DFT results

- a free-standing (110) film of 8 cation layers cut from polar orthorhombic (Pca21) ZrO2, polar axis c, with 3 × (O replaced by 2 F) on each face per 37 Å² cell: r2SCAN+rVV10 (remark: not checked against measurements; it may have no barrier to the lower form; only metastable) cation-plane spacing d(1–2), numbered from the outermost plane, mean of top and bottom 1.688 angstrom, cation-plane spacing d(2–3), numbered from the outermost plane, mean of top and bottom 2.104 angstrom, cation-plane spacing d(3–4), numbered from the outermost plane, mean of top and bottom 1.609 angstrom, cation-plane spacing d(4–5), numbered from the outermost plane, mean of top and bottom 2.036 angstrom